Relaxed structures from a DFT study of Cl on C's site at the Si core of the Frank partial of vacancy type in SiC (P63mc)

They can include metastable forms and reference structures, such as a clean host or a free molecule. Learned potentials proposed many of the starting structures, and made any amorphous part.

The defect in the dipole's cell (C359ClSi360, charge -1), relaxed in r2SCAN:
720
Lattice="15.9459 -19.0004 0.0069 16.0182 19.0004 0.1043 0 0 12.3107" pbc="T T T"
Si 19.473 -8.432 0.045
C 14.196 -6.483 0.045
C 21.252 -8.996 0.05
Si 24.789 -8.062 0.066
C 19.479 -6.545 0.063
Si 15.982 -5.926 0.059
Si 21.233 -5.864 0.067
C 16.029 -4.057 0.088
C 21.248 -4 0.08
C 10.709 -3.705 0.061
Si 17.793 -3.434 0.089
Si 12.549 -3.334 0.091
C 17.867 -1.564 0.113
Si 16.129 -0.933 0.13
Si 21.338 -0.897 0.104
Si 19.503 1.548 0.138
C 8.989 2.863 0.114
C 14.288 3.408 0.143
C 19.479 3.422 0.116
Si 10.732 3.741 0.144
Si 21.241 3.983 0.107
Si 16.029 4.052 0.127
C 10.688 5.6 0.109
Si 7.119 5.743 0.064
C 16.009 5.926 0.107
C 21.273 5.85 0.092
Si 12.458 6.366 0.109
Si 17.772 6.565 0.099
C 7.128 7.651 0.064
C 12.468 8.244 0.092
C 17.771 8.458 0.084
Si 10.659 8.667 0.085
Si 15.996 9.065 0.086
C 10.66 10.548 0.069
C 12.69 -1.51 0.167
Si 10.98 -0.87 0.221
C 16.109 0.93 0.15
C 21.209 0.921 0.153
Si 14.38 1.548 0.18
C 11.04 0.918 0.278
Si 9.221 1.022 0.389
Si 6.359 0.232 1.227
C 7.999 -3.317 1.407
Si 4.46 -2.302 1.425
C 4.507 -0.354 1.358
Si 0.817 0.352 1.416
C 16.817 -16.722 1.506
C 18.631 -14.187 1.525
C 13.237 -14.025 1.52
Si 15.041 -13.48 1.521
Si 20.413 -13.513 1.549
C 15.045 -11.561 1.547
C 9.731 -11.09 1.527
Si 13.288 -10.814 1.542
C 7.945 -8.383 1.506
Si 11.514 -8.142 1.541
C 6.165 -5.673 1.48
Si 7.97 -5.222 1.464
C 2.632 -2.905 1.458
C 6.355 2.287 1.48
Si 2.682 2.892 1.486
C 20.406 -11.584 1.575
Si 18.611 -10.99 1.563
C 18.599 -9.092 1.58
C 13.267 -8.923 1.555
C 23.921 -8.757 1.605
Si 16.83 -8.452 1.575
Si 22.115 -8.308 1.595
C 16.843 -6.564 1.596
C 22.114 -6.44 1.605
C 11.52 -6.26 1.555
Si 18.609 -5.933 1.604
Si 13.339 -5.828 1.586
Si 23.857 -5.715 1.608
C 18.643 -4.063 1.624
C 13.397 -3.98 1.626
C 23.836 -3.895 1.607
Si 15.182 -3.415 1.632
Si 20.393 -3.4 1.624
Si 9.817 -3.01 1.603
Si 25.478 -2.978 1.612
C 29.126 -3.003 1.617
C 20.483 -1.545 1.642
Si 24.204 -1.079 1.601
C 30.925 -0.341 1.631
C 25.208 0.494 1.574
C 27.356 2.563 1.622
Si 29.196 3.048 1.609
Si 8.038 3.305 1.628
C 22.082 3.362 1.644
Si 23.866 3.798 1.613
C 8.031 5.216 1.616
C 23.93 5.652 1.614
C 18.638 5.93 1.639
Si 25.748 6.012 1.622
Si 9.777 6.09 1.641
Si 15.127 6.528 1.644
Si 20.416 6.503 1.631
C 9.796 7.974 1.626
Si 7.98 8.367 1.607
C 15.125 8.414 1.628
C 20.417 8.389 1.619
Si 23.992 8.725 1.617
Si 13.331 8.925 1.628
Si 18.657 9.072 1.62
C 13.321 10.824 1.614
C 18.643 10.973 1.607
Si 11.509 11.27 1.612
Si 22.202 11.416 1.604
Si 16.861 11.625 1.608
C 11.492 13.18 1.605
C 16.843 13.549 1.594
Si 13.23 14.008 1.614
Si 18.642 14.173 1.585
Si 14.988 16.743 1.585
C 15.274 -1.553 1.67
Si 13.548 -0.915 1.702
Si 18.725 -0.932 1.654
C 13.56 0.926 1.731
C 18.663 0.928 1.677
Si 22.155 1.496 1.688
Si 16.94 1.56 1.686
C 11.676 3.319 1.694
C 16.887 3.438 1.667
Si 13.408 3.985 1.68
Si 18.637 4.051 1.656
C 13.371 5.836 1.651
C 9.951 -1.179 1.79
Si 11.824 1.505 1.791
Si 26.993 0.717 1.881
C 8.766 -0.071 2.038
C 7.287 -0.562 2.609
Si 7.182 -2.51 2.901
Si 3.577 0.308 2.929
C 14.051 -16.685 3.029
Si 15.893 -16.085 3.033
Si 8.847 -7.846 3.044
C 8.833 -5.947 3.021
Si 5.314 -4.946 3.012
C 5.348 -3.003 2.974
C 1.738 -0.317 2.969
C 3.601 2.24 3.01
Si 5.411 2.907 3.03
C 15.918 -14.161 3.059
Si 17.718 -13.552 3.066
Si 12.387 -13.282 3.062
C 17.72 -11.631 3.095
C 12.387 -11.371 3.078
Si 15.945 -10.964 3.09
Si 21.265 -10.885 3.122
Si 10.637 -10.561 3.068
C 15.937 -9.068 3.108
C 21.252 -8.997 3.129
C 10.601 -8.67 3.074
Si 14.179 -8.36 3.101
Si 19.473 -8.432 3.124
Si 24.796 -8.048 3.145
C 14.196 -6.483 3.123
C 19.479 -6.545 3.141
C 24.797 -6.176 3.144
Si 15.982 -5.926 3.137
Si 21.233 -5.863 3.146
Si 10.661 -5.569 3.093
Si 26.515 -5.279 3.148
C 10.709 -3.705 3.138
C 26.485 -3.346 3.141
Si 28.145 -2.349 3.136
C 23.15 -1.424 3.145
C 28.066 -0.247 3.125
Si 29.971 0.36 3.12
Si 24.389 1.288 3.134
C 24.698 3.118 3.145
C 5.388 4.873 3.081
Si 7.119 5.743 3.143
C 7.127 7.651 3.143
C 21.304 10.847 3.145
Si 19.54 11.585 3.143
C 19.53 13.505 3.126
Si 15.937 14.182 3.134
C 15.908 16.108 3.12
Si 17.735 16.758 3.097
C 16.029 -4.057 3.166
C 21.248 -4.001 3.158
Si 17.793 -3.434 3.167
Si 12.549 -3.334 3.169
Si 22.984 -3.312 3.15
C 17.868 -1.564 3.192
C 12.69 -1.51 3.245
Si 16.13 -0.934 3.209
Si 21.345 -0.899 3.181
C 16.11 0.93 3.23
C 21.23 0.92 3.226
Si 19.516 1.546 3.214
C 8.988 2.863 3.192
C 14.288 3.408 3.221
C 19.482 3.421 3.194
Si 26.522 3.368 3.175
Si 10.732 3.741 3.222
Si 21.245 3.978 3.185
Si 16.029 4.053 3.206
C 26.604 5.275 3.164
C 10.688 5.6 3.187
C 21.274 5.848 3.171
C 16.009 5.927 3.185
Si 23.072 6.33 3.156
Si 12.457 6.367 3.187
Si 17.772 6.566 3.177
C 12.467 8.245 3.171
C 23.075 8.208 3.155
C 17.769 8.459 3.162
Si 10.658 8.67 3.164
Si 21.321 8.954 3.156
Si 15.995 9.068 3.164
C 10.66 10.55 3.15
C 15.978 10.972 3.15
Si 14.18 11.529 3.155
C 14.156 13.467 3.151
Si 10.98 -0.87 3.298
Si 14.381 1.548 3.259
C 11.04 0.918 3.356
Si 9.221 1.022 3.467
Si 6.357 0.23 4.303
C 4.501 -0.356 4.434
Si 7.97 -5.222 4.542
C 7.999 -3.317 4.484
C 2.629 -2.902 4.534
Si 4.459 -2.304 4.504
Si 0.799 0.327 4.518
C 16.789 -16.75 4.565
C 18.621 -14.197 4.603
C 13.238 -14.027 4.595
Si 15.036 -13.48 4.601
Si 20.408 -13.518 4.627
C 15.045 -11.561 4.625
C 9.73 -11.084 4.605
Si 18.609 -10.994 4.64
Si 13.289 -10.813 4.62
C 13.267 -8.922 4.634
C 7.945 -8.382 4.583
Si 11.515 -8.141 4.619
C 11.52 -6.26 4.633
C 6.165 -5.673 4.558
C 25.289 0.47 4.634
C 6.354 2.286 4.559
Si 2.669 2.879 4.553
C 20.402 -11.587 4.652
C 18.598 -9.094 4.657
C 23.923 -8.751 4.681
Si 16.83 -8.452 4.652
Si 22.117 -8.306 4.672
C 16.843 -6.564 4.674
C 22.117 -6.439 4.683
Si 18.609 -5.933 4.682
Si 13.339 -5.828 4.663
Si 23.862 -5.71 4.684
C 18.644 -4.063 4.702
C 13.397 -3.98 4.704
C 23.841 -3.893 4.685
Si 15.182 -3.415 4.71
Si 20.394 -3.399 4.701
Si 9.818 -3.01 4.681
Si 25.484 -2.963 4.685
C 29.108 -2.934 4.669
C 15.274 -1.553 4.748
C 20.486 -1.544 4.719
Si 24.22 -1.073 4.677
Si 18.728 -0.933 4.731
C 30.898 -0.302 4.654
Si 27.18 0.55 4.692
C 27.371 2.542 4.685
Si 29.192 3.038 4.682
Si 8.039 3.305 4.707
C 16.888 3.438 4.745
C 22.091 3.357 4.722
Si 23.872 3.806 4.691
Si 18.639 4.051 4.733
C 8.03 5.215 4.693
C 23.931 5.658 4.693
C 13.371 5.837 4.729
C 18.638 5.93 4.717
Si 25.75 6.02 4.703
Si 9.776 6.091 4.719
Si 15.126 6.53 4.722
Si 20.416 6.502 4.708
C 9.795 7.975 4.704
Si 7.981 8.37 4.683
C 15.123 8.417 4.706
C 20.417 8.389 4.697
Si 23.991 8.728 4.695
Si 13.329 8.931 4.706
Si 18.657 9.073 4.698
C 13.317 10.831 4.692
C 18.642 10.973 4.685
Si 11.509 11.291 4.686
Si 22.202 11.416 4.682
Si 16.861 11.628 4.686
C 11.494 13.208 4.678
C 16.843 13.551 4.674
Si 13.215 14.08 4.677
Si 18.641 14.175 4.662
Si 14.974 16.761 4.652
Si 13.548 -0.915 4.78
C 13.56 0.926 4.809
C 18.673 0.928 4.754
Si 22.189 1.491 4.765
Si 16.947 1.56 4.764
C 11.677 3.319 4.771
Si 13.408 3.986 4.757
C 9.95 -1.179 4.867
Si 11.824 1.505 4.869
C 8.765 -0.071 5.115
C 7.287 -0.562 5.686
Si 7.182 -2.51 5.979
C 1.722 -0.324 6.049
Si 3.57 0.304 6.005
C 14.047 -16.685 6.11
Si 15.88 -16.097 6.109
C 15.917 -14.168 6.136
Si 17.716 -13.554 6.146
Si 12.384 -13.286 6.137
Si 10.638 -10.559 6.146
Si 8.847 -7.845 6.122
C 8.833 -5.946 6.099
Si 5.314 -4.947 6.089
C 5.348 -3.004 6.051
Si 24.451 1.273 6.144
C 3.591 2.238 6.085
Si 5.407 2.907 6.106
C 17.719 -11.633 6.173
C 12.387 -11.372 6.155
Si 15.945 -10.964 6.168
Si 21.264 -10.885 6.199
C 15.937 -9.068 6.185
C 21.252 -8.997 6.206
C 10.602 -8.669 6.152
Si 14.179 -8.36 6.179
Si 19.473 -8.432 6.201
Si 24.797 -8.044 6.221
C 14.196 -6.483 6.2
C 19.48 -6.546 6.218
C 24.799 -6.173 6.221
Si 15.982 -5.926 6.215
Si 21.234 -5.863 6.222
Si 10.661 -5.569 6.171
Si 26.517 -5.266 6.222
C 16.029 -4.057 6.244
C 21.25 -4.001 6.236
C 10.709 -3.706 6.216
Si 17.793 -3.434 6.245
Si 12.549 -3.334 6.247
Si 22.987 -3.311 6.224
C 26.49 -3.336 6.221
Si 28.156 -2.331 6.212
C 23.151 -1.424 6.221
C 28.085 -0.266 6.199
Si 29.977 0.362 6.198
C 24.707 3.112 6.216
Si 26.537 3.345 6.221
C 5.385 4.871 6.158
C 26.605 5.268 6.236
Si 7.118 5.743 6.219
C 21.274 5.847 6.247
Si 23.07 6.333 6.232
C 7.126 7.651 6.219
C 12.466 8.246 6.247
C 23.074 8.21 6.233
C 17.767 8.461 6.239
Si 10.658 8.674 6.24
Si 21.32 8.955 6.233
Si 15.992 9.072 6.241
C 10.661 10.557 6.224
C 21.304 10.848 6.223
C 15.974 10.977 6.227
Si 14.175 11.545 6.225
Si 19.54 11.585 6.22
C 14.147 13.491 6.215
C 19.53 13.506 6.203
Si 15.93 14.189 6.209
C 15.901 16.118 6.195
Si 17.731 16.754 6.176
C 17.869 -1.564 6.269
C 12.69 -1.51 6.322
Si 16.131 -0.934 6.286
Si 21.35 -0.9 6.259
C 16.112 0.93 6.306
C 21.249 0.92 6.304
Si 14.382 1.548 6.336
Si 19.526 1.545 6.291
C 8.99 2.862 6.269
C 14.289 3.408 6.299
C 19.485 3.42 6.271
Si 10.733 3.741 6.299
Si 21.247 3.976 6.259
Si 16.029 4.053 6.282
C 10.688 5.6 6.264
C 16.009 5.927 6.262
Si 12.457 6.368 6.264
Si 17.771 6.566 6.254
Si 10.98 -0.87 6.376
C 11.04 0.918 6.433
Si 9.221 1.021 6.544
Si 6.358 0.23 7.378
C 4.502 -0.357 7.505
C 16.789 -16.75 7.639
C 6.165 -5.673 7.635
Si 7.97 -5.222 7.62
C 7.999 -3.317 7.562
C 2.63 -2.903 7.609
Si 4.459 -2.304 7.578
Si 0.8 0.327 7.607
C 6.355 2.286 7.633
Si 2.67 2.878 7.635
C 18.622 -14.198 7.681
C 13.238 -14.027 7.672
Si 15.036 -13.48 7.679
Si 20.408 -13.518 7.705
C 15.044 -11.562 7.702
C 20.402 -11.587 7.729
C 9.73 -11.084 7.681
Si 18.609 -10.994 7.718
Si 13.289 -10.813 7.697
C 18.598 -9.094 7.734
C 13.267 -8.922 7.711
Si 16.83 -8.453 7.73
C 7.945 -8.382 7.661
Si 22.117 -8.306 7.749
Si 11.515 -8.141 7.697
C 11.52 -6.26 7.711
Si 13.339 -5.828 7.741
Si 24.221 -1.077 7.746
C 30.899 -0.303 7.733
C 25.283 0.471 7.691
Si 27.178 0.551 7.697
C 16.843 13.551 7.746
Si 13.215 14.08 7.75
Si 18.641 14.174 7.738
Si 14.974 16.761 7.739
C 23.923 -8.751 7.757
C 16.844 -6.564 7.751
C 22.117 -6.439 7.76
Si 18.609 -5.933 7.758
Si 23.863 -5.711 7.759
C 18.644 -4.063 7.779
C 13.397 -3.98 7.781
C 23.842 -3.893 7.763
Si 15.182 -3.415 7.787
Si 20.394 -3.399 7.777
Si 9.817 -3.01 7.758
Si 25.485 -2.965 7.759
C 29.108 -2.934 7.755
C 15.274 -1.553 7.825
C 20.487 -1.544 7.797
Si 18.729 -0.933 7.808
C 18.675 0.928 7.83
Si 16.948 1.56 7.839
C 27.371 2.542 7.75
Si 29.193 3.038 7.756
Si 8.039 3.305 7.782
C 11.677 3.319 7.848
C 16.889 3.438 7.821
C 22.089 3.36 7.8
Si 23.871 3.806 7.755
Si 13.408 3.986 7.834
Si 18.639 4.05 7.809
C 8.031 5.216 7.77
C 23.931 5.658 7.766
C 13.371 5.837 7.806
C 18.639 5.93 7.793
Si 25.749 6.02 7.771
Si 9.776 6.091 7.795
Si 15.126 6.53 7.799
Si 20.416 6.502 7.784
C 9.795 7.975 7.779
Si 7.981 8.37 7.759
C 15.123 8.417 7.783
C 20.417 8.389 7.773
Si 23.991 8.728 7.772
Si 13.328 8.931 7.781
Si 18.657 9.073 7.775
C 13.317 10.831 7.764
C 18.643 10.973 7.762
Si 11.509 11.291 7.76
Si 22.202 11.416 7.76
Si 16.861 11.628 7.761
C 11.494 13.208 7.754
C 9.95 -1.179 7.945
Si 13.548 -0.915 7.857
C 13.56 0.926 7.885
Si 11.824 1.505 7.946
Si 22.175 1.497 7.863
C 8.765 -0.071 8.193
C 7.286 -0.561 8.763
C 5.347 -3.003 9.128
Si 7.181 -2.51 9.056
C 1.742 -0.32 9.126
Si 3.579 0.307 9.079
C 14.051 -16.685 9.192
Si 15.893 -16.086 9.184
C 15.918 -14.162 9.213
Si 17.718 -13.552 9.225
Si 12.387 -13.283 9.213
C 12.386 -11.371 9.232
Si 15.945 -10.964 9.246
Si 10.637 -10.561 9.223
C 10.601 -8.67 9.23
Si 8.847 -7.846 9.2
C 8.833 -5.947 9.177
Si 10.661 -5.569 9.249
Si 5.314 -4.947 9.167
Si 24.402 1.29 9.163
C 3.602 2.239 9.159
Si 5.411 2.906 9.182
C 5.388 4.872 9.235
C 17.72 -11.631 9.251
Si 21.265 -10.885 9.276
C 15.937 -9.068 9.263
C 21.252 -8.997 9.282
Si 14.179 -8.36 9.257
Si 19.473 -8.432 9.277
Si 24.796 -8.048 9.298
C 14.196 -6.484 9.278
C 19.479 -6.545 9.295
C 24.797 -6.177 9.299
Si 15.982 -5.926 9.292
Si 21.233 -5.864 9.299
Si 26.515 -5.28 9.298
C 16.029 -4.057 9.321
C 21.249 -4.001 9.313
C 10.709 -3.705 9.294
Si 17.793 -3.434 9.322
Si 12.548 -3.334 9.324
Si 22.984 -3.314 9.299
C 26.486 -3.347 9.301
Si 28.145 -2.349 9.288
C 17.868 -1.564 9.345
C 23.15 -1.425 9.297
Si 21.347 -0.9 9.338
C 28.064 -0.246 9.272
Si 29.972 0.362 9.276
C 8.988 2.863 9.347
C 24.696 3.117 9.286
C 19.483 3.421 9.349
Si 26.522 3.368 9.269
Si 21.245 3.98 9.338
C 26.604 5.275 9.308
C 10.688 5.6 9.341
Si 7.119 5.743 9.296
C 21.274 5.849 9.324
C 16.009 5.927 9.339
Si 23.072 6.33 9.309
Si 12.457 6.367 9.341
Si 17.772 6.566 9.331
C 7.127 7.651 9.295
C 12.467 8.245 9.324
C 23.075 8.208 9.31
C 17.769 8.459 9.316
Si 10.658 8.67 9.315
Si 21.321 8.954 9.31
Si 15.995 9.068 9.318
C 10.66 10.55 9.298
C 21.304 10.847 9.3
C 15.978 10.971 9.303
Si 14.18 11.529 9.296
Si 19.54 11.584 9.297
C 14.156 13.467 9.278
C 19.53 13.504 9.28
Si 15.938 14.181 9.283
C 15.908 16.108 9.27
Si 17.736 16.756 9.254
C 12.69 -1.51 9.399
Si 16.13 -0.934 9.363
C 16.11 0.93 9.381
C 21.237 0.921 9.388
Si 14.381 1.548 9.412
Si 19.518 1.547 9.371
C 14.289 3.408 9.376
Si 10.732 3.741 9.376
Si 16.029 4.053 9.359
Si 10.98 -0.87 9.453
C 11.039 0.918 9.511
Si 9.221 1.022 9.622
Si 6.359 0.231 10.454
Si 26.995 0.719 10.512
C 7.999 -3.317 10.639
C 4.506 -0.355 10.583
C 16.818 -16.725 10.699
C 13.236 -14.025 10.748
C 7.945 -8.383 10.739
C 6.165 -5.673 10.713
Si 7.97 -5.222 10.697
C 2.632 -2.907 10.685
Si 4.46 -2.303 10.657
Si 0.822 0.347 10.704
C 6.355 2.286 10.713
Si 2.683 2.891 10.702
C 18.63 -14.188 10.759
Si 15.041 -13.48 10.76
Si 20.413 -13.513 10.783
C 15.044 -11.561 10.78
C 20.406 -11.584 10.807
C 9.731 -11.09 10.76
Si 18.611 -10.99 10.795
Si 13.288 -10.815 10.775
C 18.599 -9.091 10.811
C 13.267 -8.923 10.789
C 23.921 -8.757 10.833
Si 16.83 -8.452 10.807
Si 22.116 -8.308 10.826
Si 11.514 -8.142 10.775
C 16.843 -6.564 10.829
C 22.114 -6.44 10.837
C 11.52 -6.26 10.789
Si 18.609 -5.933 10.836
Si 13.339 -5.828 10.819
Si 23.857 -5.715 10.836
C 23.836 -3.895 10.841
Si 9.817 -3.01 10.836
Si 25.479 -2.979 10.833
C 29.125 -3 10.809
Si 24.204 -1.083 10.825
C 30.931 -0.337 10.759
C 25.199 0.495 10.755
C 27.356 2.56 10.813
Si 29.196 3.047 10.829
Si 23.866 3.798 10.837
C 8.031 5.216 10.847
C 23.93 5.651 10.845
Si 7.98 8.366 10.836
C 13.321 10.824 10.842
C 18.643 10.973 10.84
Si 11.509 11.27 10.834
Si 22.202 11.416 10.837
Si 16.861 11.625 10.84
C 11.492 13.18 10.828
C 16.843 13.548 10.826
Si 13.23 14.007 10.814
Si 18.642 14.172 10.814
Si 14.989 16.744 10.807
C 18.643 -4.063 10.857
C 13.397 -3.98 10.859
Si 15.182 -3.415 10.865
Si 20.393 -3.4 10.855
C 15.274 -1.553 10.902
C 20.483 -1.544 10.874
Si 13.548 -0.915 10.935
Si 18.725 -0.932 10.885
C 18.665 0.928 10.906
Si 16.941 1.56 10.916
Si 8.038 3.305 10.861
C 11.676 3.319 10.926
C 16.887 3.438 10.899
C 22.081 3.363 10.879
Si 13.408 3.985 10.912
Si 18.637 4.052 10.887
C 13.371 5.836 10.883
C 18.639 5.93 10.871
Si 25.748 6.012 10.853
Si 9.777 6.09 10.873
Si 15.127 6.528 10.876
Si 20.416 6.503 10.862
C 9.796 7.974 10.857
C 15.125 8.414 10.86
C 20.417 8.389 10.851
Si 23.992 8.726 10.85
Si 13.331 8.925 10.859
Si 18.657 9.072 10.853
C 9.95 -1.179 11.023
C 13.56 0.926 10.963
Si 11.824 1.505 11.023
Si 22.149 1.499 10.953
C 8.765 -0.07 11.27
C 7.286 -0.56 11.841
Si 7.181 -2.509 12.134
Si 5.313 -4.946 12.245
C 5.348 -3.003 12.206
C 1.768 -0.339 12.203
Si 3.587 0.301 12.16
C 3.596 2.242 12.24
C 14.061 -16.611 12.266
Si 15.922 -16.093 12.264
C 15.935 -14.151 12.291
Si 17.726 -13.541 12.301
Si 12.384 -13.291 12.293
C 17.725 -11.624 12.328
C 12.385 -11.376 12.31
Si 15.946 -10.963 12.323
Si 10.637 -10.563 12.301
C 15.937 -9.067 12.34
C 10.601 -8.671 12.307
Si 14.179 -8.36 12.334
Si 8.847 -7.846 12.278
C 8.833 -5.947 12.254
Si 10.661 -5.569 12.327
Si 24.378 1.289 12.31
Si 5.409 2.909 12.261
C 5.389 4.874 12.314
Si 17.749 16.752 12.33
Si 21.266 -10.884 12.354
C 24.783 -6.197 12.377
Si 26.495 -5.349 12.379
C 26.453 -3.436 12.377
Si 22.981 -3.31 12.38
Si 28.187 -2.827 12.37
C 23.145 -1.416 12.377
Cl 27.924 -0.395 12.353
Si 30.661 0.59 12.353
C 24.691 3.11 12.372
Si 26.514 3.343 12.378
C 26.603 5.258 12.391
Si 23.072 6.328 12.388
C 23.076 8.206 12.388
Si 21.321 8.954 12.389
C 21.304 10.846 12.378
C 15.98 10.967 12.382
Si 14.182 11.522 12.381
Si 19.54 11.584 12.376
C 14.157 13.46 12.37
C 19.529 13.505 12.358
Si 15.936 14.178 12.364
C 15.908 16.112 12.351
